First-principles data

Q: What does r2SCAN give for WTi₄Hf [Cmmm, #65]?
A: The mean separation ⟨d⟩ between hafnium and its 12 closest neighbors is 3.017 Å.

Q: What does r2SCAN give for Zr3HfTi2Ge2P [Amm2]?
A: The mean separation ⟨d⟩ between hafnium and its 12 closest neighbors is 2.960 Å.

Task: estimate the PBEsol result for Ga₃Tl₆ZrHf₂ [Fmmm, #69].
Answer: mean separation ⟨d⟩ between hafnium and its 12 closest neighbors 3.121 Å

Task: estimate the r2SCAN result for WTiHf₄ [Amm2, #38].
Answer: mean separation ⟨d⟩ between hafnium and its 12 closest neighbors 3.109 Å

Task: estimate the r2SCAN result for Ta₃Hf₂Sb₄ [Cm, #8].
Answer: mean separation ⟨d⟩ between hafnium and its 12 closest neighbors 3.115 Å and mean separation ⟨d⟩ between tantalum and its 12 closest neighbors 3.113 Å

Q: What does r2SCAN give for Ag₃Pt₂ScHf₂ [Amm2, #38]?
A: The mean separation ⟨d⟩ between hafnium and its 12 closest neighbors is 3.004 Å.

Task: estimate the r2SCAN result for In₂Zr₈TiHf [C2/m, #12].
Answer: mean separation ⟨d⟩ between hafnium and its 12 closest neighbors 3.147 Å and mean separation ⟨d⟩ between titanium and its 12 closest neighbors 3.131 Å